With r2SCAN+rVV10, we obtain for KSbCl$_{4}$ (#40) a calculated energy band gap of 3.55 eV.

With r2SCAN+rVV10, we obtain for MgIn$_{2}$SnP$_{4}$ (#121) a calculated energy band gap of 1.46 eV.

With HSE06+D3, we obtain for MgSbO2Cl (P21/m) a calculated energy band gap of 4.24 eV.

With HSE06, we obtain for BSeS (Aea2) a calculated energy band gap of 1.62 eV.

With HSE06, we obtain for ordered Mg$_{0.5}$Hg$_{0.5}$Se (#122) a calculated energy band gap of 1.65 eV.

Calculations on CaTl$_{2}$P$_{2}$ (#194) with r2SCAN yield a calculated energy band gap of 0.00 eV.

With HSE06, we obtain for NaTiO(BO3) (P-6c2) a calculated energy band gap of 4.59 eV.

Calculations on Ti$_{6}$PbSb (#200) with r2SCAN yield a calculated energy band gap of 0.00 eV.

Calculations on silver metavanadate (#161) with HSE06 yield a calculated energy band gap of 2.90 eV.

With HSE06, we obtain for TlBS$_{2}$ (#167) a calculated energy band gap of 2.58 eV.

With optB86b-vdW, we obtain for Ca$_{4}$Bi$_{2}$Te$_{3}$Cl$_{2}$ (#164) a calculated energy band gap of 0.70 eV.

Calculations on Cs2LiScCl6 (P-3m1) with r2SCAN+rVV10 yield a calculated energy band gap of 4.34 eV.

With r2SCAN+rVV10, we obtain for ordered YOI$_{0.5}$Br$_{0.5}$ (#160) a calculated energy band gap of 2.47 eV.

Calculations on sodium tin bromide (#8) with r2SCAN+rVV10 yield a calculated energy band gap of 2.66 eV.

Calculations on BiO(HCO$_{2}$) (#11) with HSE06 yield a calculated energy band gap of 4.14 eV.

Calculations on bismuth chloride (#71) with r2SCAN+D4 yield a calculated energy band gap of 2.51 eV.

When Cs3Sb (Fm-3m) is measured, the band gap is 1.6 eV (DO3). With r2SCAN+rVV10, we obtain for cubic cesium antimonide a calculated energy band gap of 1.33 eV.

In experiments on Mn2O3 (ζ, perovskite, P-1), the band gap is 0.45 eV (direct). Calculations on Mn2O3 (R-3) with HSE06 yield a calculated energy band gap of 2.53 eV.

With HSE06, we obtain for Cs$_{2}$PoSeS (#9) a calculated energy band gap of 1.47 eV.

With HSE06, we obtain for SnBrCl (#62) a calculated energy band gap of 3.67 eV.

With B3LYP, we obtain for Cs$_{2}$AlH$_{5}$ (#123) a calculated energy band gap of 3.56 eV.

Calculations on Pb2ZrTiO6 (P4mm) with HSE06 yield a calculated energy band gap of 3.06 eV.

With DD-r2SCANH with spin-orbit coupling, we obtain for K$_{2}$PdH$_{4}$ (#139) a calculated energy band gap of 5.67 eV.

In experiments on SiC (P63mc), the band gap is 3.2 eV (2H). Calculations on wurtzite silicon carbide with HSE06 yield a calculated energy band gap of 3.15 eV.